Calculated properties

We ran PET-MAD-S 1.6 (machine-learned potential) on CaLa2Al2 in Cmmm and found that its compression modulus is 29 GPa. When Mg2SnTe3 in Immm, No. 71 is calculated with DFT (PBEsol), the compression modulus is 49 GPa. We ran DFT (PBEsol) on ScGa2AlO6 in R-3, No. 148 and found that its compression modulus is 181 GPa. When VWRhPd in Pmmm, No. 47 is calculated with HSE06 hybrid DFT, the compression modulus is 277 GPa. We ran HSE06 hybrid DFT on TiTa2Mo in F-43m, No. 216 and found that its compression modulus is 198 GPa. We ran r2SCAN meta-GGA on Mn2Co in P-3m1, No. 164 (remark: doubtful) and found that its compression modulus is 109 GPa. We ran MACE-MPA-0 (machine-learned potential) on Rb2Li2SrP2 in R-3m and found that its compression modulus is 21 GPa. We ran EAM (force field) on Pt2AuCu in P4mm and found that its compression modulus is 198 GPa. We ran DFT (PBEsol) on IrWO5 in Amm2, No. 38 and found that its compression modulus is 225 GPa. We ran PET-MAD-S 1.6 (machine-learned potential) on ZnInF6 in R-3, No. 148 and found that its compression modulus is 28 GPa. We ran PET-OMAD-S (machine-learned potential) on Hg4S3Te in P3m1, No. 156 and found that its compression modulus is 51 GPa. We ran MACE-MPA-0 (machine-learned potential) on IrRh3P4S4 in R3, No. 146 and found that its compression modulus is 161 GPa. We ran PET-OMat-S (machine-learned potential) on Ca2MgBiAs in Cmc21, No. 36 and found that its compression modulus is 37 GPa. We ran HSE06+D3(BJ) on ZrSn2S2Se4 in P3m1 and found that its compression modulus is 42 GPa. We ran PBEsol+D3(BJ) on SrIn2P2 in R-3m and found that its compression modulus is 60 GPa. When RuIr4 in R-3m, No. 166 is calculated with DFT (PBEsol), the compression modulus is 381 GPa.